Calculations on the reaction MoH2(NH3)Cp2* → MoH(NH3)Cp2* + H* on Mo/N-terminated β-Mo2N(001) with rev-vdW-DF2 (remark: the barrier may be far too high, as the path may not begin at the reactant's lowest pose) yield a Mo-H distance in the transition state (breaking bond) of 3.27 Å, a magnitude of the transition state's imaginary frequency (rigid slab) of 300 cm-1, a net Bader charge on the adsorbate in the transition state of -1.71 e and a zero-point correction to the forward barrier of -0.02 eV.